CoAuS2 (R-3m) by r2SCAN => modulus of the sulfur nuclear quadrupole coupling e²Qq/h 7.54 MHz, maximum sulfur nuclear quadrupole resonance (NQR) frequency 3.77 MHz
BiZnF6 (P-31c) by r2SCAN => modulus of the zinc nuclear quadrupole coupling e²Qq/h 4.97 MHz, maximum zinc nuclear quadrupole resonance (NQR) frequency 1.49 MHz, principal component of the electric field gradient at the fluorine site 14.6 ×10²¹ V/m², EFG asymmetry parameter η at the F site 0.19
Cu2InGeTe4 (I-42m) by r²SCAN+rVV10 => modulus of the indium nuclear quadrupole coupling e²Qq/h 35.5 MHz, maximum indium nuclear quadrupole resonance (NQR) frequency 5.92 MHz, principal component of the electric field gradient at the germanium site -0.39 ×10²¹ V/m², EFG asymmetry parameter η at the Ge site 0.00, modulus of the germanium nuclear quadrupole coupling e²Qq/h 1.84 MHz, maximum germanium nuclear quadrupole resonance (NQR) frequency 0.306 MHz
NbNiIr2 (P4/mmm) by r2SCAN => modulus of the nickel nuclear quadrupole coupling e²Qq/h 0.516 MHz, maximum nickel nuclear quadrupole resonance (NQR) frequency 0.258 MHz